Calculated properties

Formula	Symmetry	Case	Functional	Remark	Result
LiLa2O3H	Immm	(010) surface, 3.7 Å film	N12-SX	-	computed electronic band gap 4.24 eV
Ca$_2$RhF$_8$	C2/m	-	SevenNet-l3i5 (machine-learned potential)	without LO-TO splitting	ω$_{max}$(Γ) 609 1/cm
Ta$_4$Al$_2$CN	P$\bar{3}$m1	P-for-N substitution, 1 in 4	HSE12+SOC	-	mean density of states in a window of roughly ±0.4 eV centred on E$_F$ 0.240 states/eV per atom
In$_4$Ga$_2$AlP$_7$	R3m	neutral vacant In site (site 4 of 4), 42-atom cell	DFT-LDA	doubtful	M$_{tot}$ per cell 1.069 μ_B